First-principles data

Formula	Space group	Functional	Result
Ba6In2O	P21/c	DFT (r2SCAN)	volume magnetization μ_0M 0.029 T; spin polarisation at the Fermi level 7 %
K₂NaBiBr₆	P2₁/c	r²SCAN+rVV10	E_hull 12 meV per atom; energy of cohesion 2.95 eV/atom; calculated density 4.02 g/cc; formation energy with SOC -1.467 eV/atom